Within r2SCAN meta-GGA, the (11-20) surface of Sn3Ge4C (space group P3m1) (6.1 Å film) is found to have a work function of 4.4 eV.
Within DFT (PBEsol), a CdS$_{2}$Se$_{2}$Zn$_{3}$(010) slab (space group Cm, #8) (thickness t = 9.9 Å) is found to have an E$_{vac}$ − E$_{VBM}$ of 5.8 eV.
Within HSE06 hybrid DFT, Li$_{5}$Sc$_{3}$ intermetallic (space group Cmmm, #65) is found to have a bulk elastic modulus of 29 GPa.
Within DFT (PBEsol), a Br-for-I substitution ($\mathrm{Br_{I}}$) (site 2 of 2) in potassium scandium thallium iodide (K$_{2}$ScTlI$_{6}$) (space group R3, #146) (1/24 substitution) is found to have a ΔE$_{sub}$ of -0.5 eV.
rubidium platinum selenide (Rb$_{2}$Pt$_{3}$Se$_{4}$) (space group Fmmm, #69) was studied in LMBJ, where its computed width of the largest electronic gap close to E$_{F}$ equals 1.586 eV and its computed energy of the lowest unoccupied state relative to the highest occupied state equals 1.586 eV.
A neutral vacant Ni site ($\mathrm{Va_{Ni}}$) in LaNNiSi (space group P4/nmm, #129) (32-atom supercell) was studied in DFT (PBEsol), where its mean density of states in a window of roughly ±0.4 eV centred on E$_{F}$ equals 0.442 states/eV per atom.
Al$_{3}$InP$_{2}$Sb$_{2}$ (space group R3m, #160) was studied in PBEsol+D3 (remark: doubtful: it includes the strain energy of another functional's geometry), where its formation energy from the elements equals -0.2 eV per atom.
An As-for-P substitution ($\mathrm{As_{P}}$) in CrVO4-type aluminium phosphate (1/8 substitution) was studied in DFT (PBEsol), where its ΔE$_{sub}$ equals 4.1 eV.
Within MS-PBEl, ScCuAg$_{4}$ intermetallic (space group R3m, #160) (remark: doubtful: it includes the strain energy of another functional's geometry) is found to have a mixing energy relative to ScCu$_{5}$ and ScAg$_{5}$ in the F$\bar{4}$3m structure of 1.808 meV atom⁻¹.
an As$_{4}$Ga$_{4}$InN(11$\bar{2}$0) slab (space group R3m, #160) (thickness t = 3.9 Å) was studied in HISS (remark: doubtful: it includes the strain energy of another functional's geometry), where its surface energy γ equals 0.5 J/m^2.
Within TM, the neutral S self-interstitial ($\mathrm{S_{i}}$) in CCuNb$_{2}$S$_{2}$ (space group P3m1, #156) (24-atom supercell) is found to have a mean density of states in a window of roughly ±0.4 eV centred on E$_{F}$ of 0.268 states/eV per atom.
The (100) surface of Rh6CoPt2 (space group C2/m) (10.8 Å film) was studied in DFT (PBEsol), where its work function equals 4.9 eV.
Within r2SCAN meta-GGA, neutral Pt on the Ge site ($\mathrm{Pt_{Ge}}$) (5-fold site) in gadolinium platinum germanide (GdPt$_{2}$Ge$_{2}$) (space group P4/nmm, #129) (relative to the pure elements, supercell of 30 atoms) (remark: doubtful: it includes the strain energy of another functional's geometry) is found to have a formation enthalpy of 1.2 eV.
Within SevenNet-l3i5 (machine-learned potential), the (100) surface of ScInCrF6 (space group C2) (8.7 Å film) is found to have a surface energy γ of 0.3 J/m^2.
Within PET-MAD-S 1.6 (machine-learned potential), Pb substituting for Al (site 2 of 2) in InAl4Te7 (space group Pmn21) (1 in 16) is found to have a ΔE$_{sub}$ of 0.2 eV.
A two-dimensional structure of nickel(II) selenide (space group R$\bar{3}$m, #166) (1 monolayer) was studied in OFR2, where its mean density of states in a window of roughly ±0.2 eV centred on E$_{F}$ equals 0.811 states/eV per atom.
Within DFT (PBEsol), a P-for-O substitution ($\mathrm{P_{O}}$) (next to 1 Zn) in strontium zinc oxide (Sr$_{2}$ZnO$_{3}$) (space group Immm, #71) (1/15 substitution) is found to have a total spin magnetic moment of the cell of 1 μ_B and a max. atomic spin moment m$_{s}$ of 0.317 μ_B.
Mn$_{4}$CoNi$_{15}$ intermetallic (space group P4/mmm, #123) was studied in r2SCAN meta-GGA, where its a equals 3.534 angstrom and its unit cell dimension c equals 17.73 angstrom.
AlInPSb (space group Cc, #9) was studied in PET-OMat-S (machine-learned potential) (remark: without LO-TO splitting), where its top zone-centre optical mode equals 408 1/cm.
A neutral vacant Ir site ($\mathrm{Va_{Ir}}$) in Y$_{2}$IrGa intermetallic (space group P4/mmm, #123) (relative to the pure elements, supercell of 32 atoms) was studied in r2SCAN meta-GGA, where its formation enthalpy equals 1.3 eV.
A two-dimensional structure of bismuth sulfide bromide (space group P2$_{1}$/m, #11) (layer count 5) was studied in r2SCAN+D3(BJ), where its harmonic average of the effective mass of holes over crystal directions equals 1.591 mₑ.
A Ru-for-Fe substitution ($\mathrm{Ru_{Fe}}$) (next to 8 Fe and 4 Ge) in ordered Fe$_{3}$Ge$_{0.5}$Si$_{0.5}$ (space group P4/mmm, #123) (1/24 substitution) was studied in r2SCAN meta-GGA, where its mean density of states in a window of roughly ±0.4 eV centred on E$_{F}$ equals 0.507 states/eV per atom, its DOS spin polarization near E$_{F}$ equals -12.07 %, its total spin magnetic moment of the cell equals 60.31 μ_B and its max. atomic spin moment m$_{s}$ equals 2.763 μ_B.
Within SOGGA11, a neutral vacant O site ($\mathrm{Va_{O}}$) (site 2 of 5) in iron pyroborate (space group P$\bar{1}$, #2) (36-atom supercell) is found to have a mean density of states in a window of roughly ±0.4 eV centred on E$_{F}$ of 0.307 states/eV per atom, a DOS spin polarization near E$_{F}$ of -85.69 %, a total spin magnetic moment of the cell of 31.93 μ_B and a max. atomic spin moment m$_{s}$ of 3.712 μ_B.
The (010) surface plane of palladium nickel phosphide (PdNi$_{2}$P) (space group Cmcm, #63) (thickness t = 8.3 Å) was studied in HSE03, where its computed energy band gap equals 0.0 eV.
A neutral Ge vacancy (6-fold site) in PdNi2Ge4 (space group R-3m) (28-atom cell) was studied in rev-vdW-DF2, where its mean density of states in a window of roughly ±0.4 eV centred on E$_{F}$ equals 0.382 states/eV per atom.
The (110) surface plane of Pd$_{2}$In intermetallic (space group C2/m, #12) (thickness t = 11.1 Å) was studied in BEEF-vdW (remark: doubtful: it includes the strain energy of another functional's geometry), where its surface energy γ equals 1.2 J/m^2.
The (100) surface plane of Ca$_{2}$Al$_{3}$ intermetallic (space group Fdd2, #43) (thickness t = 12.7 Å) was studied in TASK, where its mean density of states in a window of roughly ±0.2 eV centred on E$_{F}$ equals 0.493 states/eV per atom.
The neutral Ni self-interstitial ($\mathrm{Ni_{i}}$) in La$_{4}$Pt$_{3}$Ni intermetallic (space group Pmm2, #25) (relative to the pure elements, supercell of 32 atoms) was studied in BEEF-vdW (remark: doubtful: it includes the strain energy of another functional's geometry), where its formation enthalpy equals 0.5 eV.
Within optB88-vdW, the (001) surface of SrRhAs (space group P213) (9.7 Å film) (remark: doubtful: it includes the strain energy of another functional's geometry) is found to have a surface energy γ of 1.1 J/m^2.
ordered Zr$_{0.5}$Ti$_{0.5}$Zn$_{2}$ (space group F$\bar{4}$3m, #216) was studied in r2SCAN meta-GGA, where its mean density of states in a window of roughly ±0.4 eV centred on E$_{F}$ equals 0.402 states/eV per atom, its DOS spin polarization near E$_{F}$ equals 2.68 % and its max. atomic spin moment m$_{s}$ equals 1.490 μ_B.
TiCo$_{3}$Al$_{2}$ intermetallic (space group Cmmm, #65) was studied in r2SCAN meta-GGA, where its net magnetization equals 0.2 Bohr magnetons per atom.
Ta$_{2}$Pd intermetallic (space group P4/nmm, #129) was studied in DFT (PBEsol), where its mean density of states in a window of roughly ±0.4 eV centred on E$_{F}$ equals 0.780 states/eV per atom.